First-principles data

| Compound | Space group | System | Method | Result |
|---|---|---|---|---|
| In2GaAlSb4 | R3m | -1% uniaxial strain along [11-20] | DFT (PBE) | lattice constant c 44.66 Å; density 5.100 g/cm³; mean distance to the nearest neighbour 2.737 Å; shortest distance from Sb to its first shell of neighbours 2.692 Å; longest distance from Sb to its first shell of neighbours 2.870 Å |
| cubic perovskite CaHfO3 | Pm-3m | at 4 GPa | DFT (PBE) | calculated smallest direct gap 3.999 eV |
| AgCu2CrO4 | C2/c, #15 | - | DFT (r2SCAN) | magnetic moment 0.12 μB/atom |
| GeTi2O6 | C222 | - | SevenNet-l3i5 (machine-learned potential) | lowest optical phonon at the zone centre (negative if imaginary) -31.91 cm⁻¹ |